First-principles data

According to PET-OMat-S (machine-learned potential), hexagonal ZrNiGa [P6$_{3}$/mmc] (remark: without LO-TO splitting) has a highest zone-center phonon of 249 cm⁻¹.

According to r²SCAN, Fe2CoAl2Ga2 [Fmmm] has a longest distance from Fe to its first shell of neighbours of 2.445 Å.

At the r²SCAN level, rhombohedral Sn$_{5}$S$_{2}$Se$_{2}$Te [R3m] (external pressure of 2 GPa) shows a volume of 26.1 Å³ per atom.

According to PET-OMat-S (machine-learned potential), tetragonal TaPd$_{2}$Ni [I4/mmm] has a lowest optical phonon at the zone centre (negative if imaginary) of 129.6 cm⁻¹.

At the HSE06+D3 level, monoclinic carbon tetrabromide [C2/c] shows a theoretical smallest direct gap of 4.436 eV.

According to GGA-PBEsol, Pb2CdSTe2 [I4/mmm] has a theoretical band gap of 0.00 eV.

At the QSGW level, orthorhombic RuGa$_{2}$ [Fddd] (ε$_{biax}$ = +0.5% in the (001) plane) shows a theoretical smallest direct gap of 1.619 eV.

According to SevenNet-0 (machine-learned potential), monoclinic TaNb$_{4}$CrC$_{3}$ [Cm] has a shear modulus (Hill average) of 65.75 GPa, a Young's modulus (Hill average) of 177.7 GPa, a Poisson's ratio (Hill average) of 0.351, a longitudinal speed of sound in a polycrystal of 5.768 km/s, a transverse speed of sound in a polycrystal of 2.762 km/s and an elastic Debye temperature of 386.3 K.

At the HSE level, pyrochlore calcium pyrotantalate shows a theoretical smallest direct gap of 3.769 eV.

According to HSE, tetragonal Rb$_{2}$AgBr$_{7}$ [I4/mmm] has a density of 3.716 g/cm³, a mean distance to the nearest neighbour of 2.801 Å, a lattice constant a of 8.099 Å, a lattice constant c of 11.42 Å and a mean distance from the Ag site to its 4 nearest neighbours of 2.465 Å.

At the GGA-PBEsol level, tetragonal MnCo$_{2}$PdNi$_{4}$ [P-4m2] shows a volume of 11.2 Å³ per atom.

According to CAM-B3LYP+SOC, C6H6In2Br2Se4 [P-1] (at 1 GPa) has a theoretical band gap of 6.61 eV.